Computed values

GGA-PBEsol gives V7Si (space group I4/mmm) an energy of formation of -0.19 eV/atom.
r²SCAN predicts that Li3PTe2Se2 (space group Pc, monoclinic) has a hole mass (harmonic mean over directions) of 0.933 m_e, a shear modulus (Hill average) of 8.78 GPa, a Young's modulus (Hill average) of 23.44 GPa, a highest zone-centre vibration of the computed cell of 423.9 cm⁻¹, an energy of mixing from Li3PSe4 and Li3PTe4 in the Pmn21 structure of 5.401 meV/atom and a Poisson's ratio (Hill average) of 0.335.
r2SCAN+SOC predicts that a neutral Ba vacancy in BaCu2P2 (space group P4/nmm) (30-atom cell, from the pure elements) (remark: doubtful: it includes the strain energy of another functional's geometry) has a defect formation energy of 4.12 eV.
mBEEF predicts that the (0 1 0) face of AuAsTe (space group Cm, monoclinic) (film thickness 6.0 Å) has an ionization energy of 5.11 eV.
rev-vdW-DF2 gives the (100) surface of Nb2PdSi2 (space group P4/mbm) (12.8 Å film) a work function of 3.97 eV.
HISS predicts that the (11-20) face of Co2La (space group P6/mmm, hexagonal) (film thickness 9.7 Å) (remark: doubtful) has a work function of 3.07 eV.
HSE predicts that the (1 1 0) face of Al3RhRu3Ti (space group P4mm, tetragonal) (film thickness 4.2 Å) has a calculated band gap of 0.00 eV.
r2SCAN+rVV10 predicts that Mo substituting for W in W2Cr2CN3 (space group P-6m2) (5.56% Mo) has a density of states within about 0.4 eV of the Fermi level of 0.542 states/eV per atom.